Computed values

A Be substitutional on Zn (Be_Zn) in ZnInGaO₄ [#160] (ordered model, q = 0, orientational average) was studied in PBEsol (partly with r2SCAN force constants) + T-matrix and Boltzmann transport (remark: the same calculation in r2SCAN missed its lab check; the real, disordered material conducts heat much less well), where its 300 K lattice thermal conductivity at a defect density of 1E17 cm-3 equals 23.2 W m⁻¹ K⁻¹, its lattice thermal conductivity κ_L (300 K, 1e18 defects/cm³) equals 23.2 W m⁻¹ K⁻¹, its phonon contribution to the thermal conductivity at room temperature with 1 × 10¹⁹ defects per cm³ equals 22.9 W m⁻¹ K⁻¹, its lattice thermal conductivity at room temperature for a defect concentration of 1 × 10²⁰ cm⁻³ equals 21.0 W m⁻¹ K⁻¹ and its lattice thermal conductivity at room temperature for a defect concentration of 1 × 10²¹ cm⁻³ equals 14.4 W m⁻¹ K⁻¹. HfCl4 adsorbed on a full inhibitor layer of 1-hexyne (bound by BuCCH → C6H9* + ½ H2; 6.3 per nm²), less one molecule per cell, on bare Ru(0001) surface (1.57 nm² surface unit cell, gas-phase pressure of 10 Pa) was studied in transition-state theory on r2SCAN+rVV10 (remark: not checked against measurements; with estimated vibrations), where its log10 of the fractional coverage of physisorbed or chemisorbed intact molecules in equilibrium with the gas at 250 °C, not counting reactions equals -9.8.